compound, case, theory, remark, result
H-covered 4H-SiC(0001), "reaction SiCl2(g) + H* → SiHCl2* (insertion in a surface bond) at a surface Si atom, 0.98 nm² cell", RPBE//r2SCAN+rVV10, not checked against measurements, activation barrier from the adsorbed state 1.01 eV; transition-state energy relative to the separated reactants 1.18 eV; backward reaction barrier 1.59 eV; overall kinetic barrier (largest cumulative energy climb between any state and a later one) 1.18 eV
gaseous AlMe(CF3), name: methyl(trifluoromethyl)aluminium, ωB97M-V//ωB97X-D3(BJ), -, Al-centred 3s character of the orbital holding the additional electron in the structurally relaxed anion 38 %; Al-centred 3p character of the orbital holding the additional electron in the structurally relaxed anion 37 %; C-centred 2p character of the orbital holding the additional electron in the structurally relaxed anion 10 %; share of the attached electron's orbital in the relaxed anion not accounted for by the isolated atoms' occupied shells 6 %; RMS radius of the excess-electron orbital in the relaxed anion 2.0 Å
gas-phase reaction CH3OH → HCHO + H2, -, optB88-vdW//PBE0-D3(BJ), not checked against measurements, Δ_rH(298 K) 75.7 kJ/mol
acidic hydrolysis of SiH3-Br with H3O⁺ in aqueous solution (Si–Br bond scission), "3 further explicit waters, etchant at 1 mol/L, associative path", ωB97M-V/SMD//B3LYP-D4, "this method missed its lab check; rough, as its top isn't a saddle; probably too high, as the hydronium must stay beside the bond", "gas-phase electronic contribution to the activation free energy at 25 °C 57.8 kJ/mol; ΔΔG‡_solv (continuum model, 25 °C) -53.3 kJ/mol; ZPE part of the Gibbs barrier (25 °C) 5.1 kJ/mol; thermal enthalpy contribution to ΔG‡ at 25 °C 0.8 kJ/mol; −TΔS‡ at 25 °C 44.0 kJ/mol"